Calculated properties

| Compound | Case | Functional | Remark | Result |
|---|---|---|---|---|
| phosphosilicate glass with one P to eight Si (modelled as Si32P4O74) | reaction P=O + NH3 → P(NH2)-OH of one molecule with one P=O bond, at one 1.46 Å bond picked as typical, with the attacked P bonded to O at 1.46, O at 1.55, O at 1.57 and O at 1.57 Å, and the double bond's O to 1 P, at the transition state | r2SCAN+rVV10 | the glass is a bond-switching model | Bader charge of the attacked P 3.69 e; Bader charge of the double bond's O -1.42 e; Bader charge of the molecule's N -1.42 e; Bader charge of the transferred H 0.59 e |
| B/P co-doped amorphous silica (3 B and 2 P per 14 Si, Si<sub>28</sub>B<sub>6</sub>P<sub>4</sub>O<sub>75</sub> supercell) | reaction P-O + HF → P-F + H-O of one molecule with one P-O bond, at one 1.56 Å bond picked as typical, with the attacked P bonded to 4 O, and the leaving O to 1 P and 1 Si at an angle of 151° to the bond, before the molecule comes | r2SCAN+rVV10 | the glass is a bond-switching model | Bader charge of the attacked P 3.76 e; Bader charge of the leaving O -1.60 e |